Calculated properties

According to r2SCAN, Cs2Ce2O5 (C2/m) has an average Bader charge of Cs of 0.85 e, an average Bader charge of Ce of 2.27 e and an average Bader charge of O of -1.25 e.

At the r2SCAN level, BaAuAl2Sn (I4mm) shows an average Bader charge of Ba of 1.23 e, an average Bader charge of Au of -2.46 e, an average Bader charge of Al of 1.25 e and an average Bader charge of Sn of -1.27 e.

According to r2SCAN, CoPd3Ge4 (cobalt palladium germanide) (Pm) has an average Bader charge of Co of -0.02 e, an average Bader charge of Pd of -0.39 e and an average Bader charge of Ge of 0.30 e.

At the r2SCAN level, LiZn(CO3)(OH) (Pmn21) shows an average Bader charge of Li of 0.90 e, an average Bader charge of Zn of 1.37 e, an average Bader charge of H of 0.63 e, an average Bader charge of C of 2.36 e and an average Bader charge of O of -1.31 e.

At the r2SCAN level, ordered Ba1.5Sr0.5CaMoO6 (P-4m2) shows an average Bader charge of Ba of 1.60 e, an average Bader charge of Sr of 1.67 e, an average Bader charge of Ca of 1.56 e, an average Bader charge of Mo of 2.89 e and an average Bader charge of O of -1.28 e.

At the r2SCAN level, CmNbO4 (P2/c) shows an average Bader charge of Cm of 2.20 e, an average Bader charge of Nb of 2.81 e and an average Bader charge of O of -1.25 e.

At the r2SCAN level, intermetallic Ba2CuGa3 (Pmm2) shows an average Bader charge of Ba of 1.21 e, an average Bader charge of Cu of -0.58 e and an average Bader charge of Ga of -0.61 e.

According to r2SCAN, La6Mg23As (lanthanum magnesium arsenide) (Fm-3m) has an average Bader charge of La of 1.13 e, an average Bader charge of Mg of -0.22 e and an average Bader charge of As of -1.82 e.

At the r2SCAN level, silinaite (NaLiSi2O5·2H2O) shows an average Bader charge of Na of 0.90 e, an average Bader charge of Li of 0.90 e, an average Bader charge of H of 0.61 e, an average Bader charge of Si of 3.33 e and an average Bader charge of O of -1.56 e.

At the r2SCAN level, FeCo5Ir6 (P2/m) shows an average Bader charge of Fe of 0.79 e, an average Bader charge of Co of 0.48 e and an average Bader charge of Ir of -0.53 e.

At the r2SCAN+rVV10 level, C12H15N3O7S (P21) shows an average Bader charge of C of 0.35 e, an average Bader charge of H of 0.37 e, an average Bader charge of O of -1.31 e, an average Bader charge of N of -1.33 e and an average Bader charge of S of 3.36 e.

At the r2SCAN level, intermetallic LaSc3Ag2 (P4/mmm) shows an average Bader charge of La of -0.22 e, an average Bader charge of Sc of 1.20 e and an average Bader charge of Ag of -1.68 e.